DFT results

| Crystal | Case | Theory | Remark | Result |
|---|---|---|---|---|
| wurtzite AlN doped with 33.3% Sc on the cation sites | fully relaxed, single Al32Sc16N48 SQS, single domain | DFT (PBEsol) | - | piezoelectric strain constant d33 29.8 pm/V; piezoelectric strain constant d31 -10.6 pm/V; piezoelectric strain constant d15 -2.5 pm/V; effective piezoelectric coefficient d33,f of a clamped film along c 14.52 pm/V |
| wurtzite AlN doped with 4.17% Sc on the cation sites | fully relaxed, single Al46Sc2N48 SQS, single domain | HSE06 hybrid DFT | - | piezoelectric strain constant d33 6.2 pm/V; piezoelectric strain constant d31 -2.5 pm/V; piezoelectric strain constant d15 -2.7 pm/V; effective piezoelectric coefficient d33,f of a clamped film along c 4.58 pm/V |
| cation-codoped polar orthorhombic HfO2 containing La (6.25% of cation sites) and Ta (6.25% of cation sites) | 0 GPa, Hf28La2Ta2O64 quasirandom supercell, single configuration, single domain, 1-axis on the long axis, 3-axis on the polarization vector as defined from cubic fluorite | r²SCAN+rVV10 | not checked against measurements | piezoelectric strain constant d33 -2.7 pm/V; piezoelectric strain constant d31 -3.5 pm/V; piezoelectric strain constant d32 -1.4 pm/V; piezoelectric strain constant d15 -2.8 pm/V; piezoelectric strain constant d24 7.3 pm/V; effective piezoelectric coefficient d33,f of a clamped film along c -4.27 pm/V |
| polar orthorhombic (Pca21) Hf0.5Zr0.5O2 with uncompensated vacancies on 3.12% of the O sites | stress-free, one quasi-random Hf16Zr16O62 cell, single domain, axis 1 the long one and 3 along the polarization as counted from fluorite | HSE06 hybrid DFT | not checked against measurements | piezoelectric strain constant d33 -2.8 pm/V; piezoelectric strain constant d31 -3.1 pm/V; piezoelectric strain constant d32 -1.9 pm/V; piezoelectric strain constant d15 -3.1 pm/V; piezoelectric strain constant d24 6.2 pm/V; effective piezoelectric coefficient d33,f of a clamped film along c -4.29 pm/V |
| wurtzite AlN with Sr on 4.17% of the cation sites and Zr on 4.17% of the cation sites | stress-free, one quasi-random Al44Sr2Zr2N48 cell, single domain | r²SCAN+rVV10 | this method missed its lab check | piezoelectric strain constant d33 7.1 pm/V; piezoelectric strain constant d31 -2.8 pm/V; piezoelectric strain constant d15 -3.4 pm/V; effective piezoelectric coefficient d33,f of a clamped film along c 5.12 pm/V |
| wurtzite GaN with 12.5% Zn and 12.5% Zr on the cation sublattice | fully relaxed, single Ga36Zn6Zr6N48 SQS, single domain | r2SCAN meta-GGA | the same calculation in r2SCAN+rVV10 missed its lab check | piezoelectric strain constant d33 8.1 pm/V; piezoelectric strain constant d31 -3.3 pm/V; piezoelectric strain constant d15 -3.2 pm/V; effective piezoelectric coefficient d33,f of a clamped film along c 5.51 pm/V |
| polar orthorhombic (Pca21) ZrO2 with Zn on 9.38% of the cation sites and compensating vacancies on 4.69% of the O sites | stress-free, one quasi-random Zr29Zn3O61 cell, single domain, axis 1 the long one and 3 along the polarization as counted from fluorite | DFT (PBEsol) | not checked against measurements | piezoelectric strain constant d33 -1.4 pm/V; piezoelectric strain constant d31 -0.5 pm/V; piezoelectric strain constant d32 -3.1 pm/V; piezoelectric strain constant d15 -2.2 pm/V; piezoelectric strain constant d24 10.5 pm/V; effective piezoelectric coefficient d33,f of a clamped film along c -2.76 pm/V |
| polar orthorhombic ZrO2 whose cation sites are 12.5% La and 6.25% Ti, with 3.12% of the O sites vacant to compensate | 0 GPa, Zr26La4Ti2O62 quasirandom supercell, single configuration, single domain, 1-axis on the long axis, 3-axis on the polarization vector as defined from cubic fluorite | r²SCAN+rVV10 | not checked against measurements; the polar phase is strongly distorted; functionals disagree widely | piezoelectric strain constant d33 0.8 pm/V; effective piezoelectric coefficient d33,f of a clamped film along c 0.82 pm/V |